amorphous SiO2 with 4.1 OH/nm², tetrakis(dimethylamido)titanium adsorbed on a full inhibitor layer of bis(dimethylamino)dimethylsilane (bound by SiMe2(NMe2)2 + H* → SiC4H12N* + C2H7N; 2.1 per nm²), less one molecule per cell,, supercell area of 1.45 nm² | ωB97M-V//r2SCAN+rVV10 (remark: not checked against measurements; one patch of a glass that a learned potential made; the reference layer relaxed to a lower form; the slab has a lower form) | molecular adsorption energy (negative if bound): -0.85 eV